DFT results

ordered Ba0.2Sr0.8FeO3 (P4/mmm) was studied in r2SCAN+U, where its log moment slope with log volume equals 0.26 and its hydrostatic bulk modulus equals 161 GPa. Ni5ZnSb (P4/mmm) was studied in DFT (r2SCAN), where its log moment slope with log volume equals 2.68 and its hydrostatic bulk modulus equals 162 GPa. Cr5C2 (C2/c) was studied in DFT (r2SCAN), where its log moment slope with log volume equals 6.97 and its hydrostatic bulk modulus equals 163 GPa. La5V3O7S6 (Pmmn) was studied in DFT (r2SCAN), where its log moment slope with log volume equals 0.26 and its hydrostatic bulk modulus equals 110 GPa.